Within HSEsol, the Vac<sub>Ge</sub><sup>0</sup> defect (site 6 of 9) in monoclinic Ge<sub>3</sub>Si [No. 8] (36-atom cell) is found to have a largest spin moment on one atom of 0.000 μB.
The (11-20) surface of NiFe [P-6m2] (6.3 Å film) was studied in EAM (force field), where its surface energy equals 1.8 J/m².
Within PBE0@PBE, the Vac<sub>O</sub><sup>0</sup> defect in trigonal SbPbBiO<sub>6</sub> [No. 149] (27-atom cell) is found to have a theoretical widest gap near the Fermi level of 2.728 eV and a theoretical gap between filled and empty levels of 2.728 eV.
trigonal Al$_2$GaInN$_4$(11-20) [P3m1, trigonal] (8.1 Å thick film) was studied in DFT-PBEsol, where its surface energy equals 1.7 J/m².